## ordered HfTa0.5Nb0.5C2(010) (C2/m), 4.8 Å thick
r²SCAN results
electronic DOS in a window of about ±0.2 eV centered on the Fermi energy: 0.476 states/eV per atom

## trigonal Te (P3221), Sb substituting for Te, 1 in 27
PBE+D3(BJ) results
substitutional energy: -0.04 eV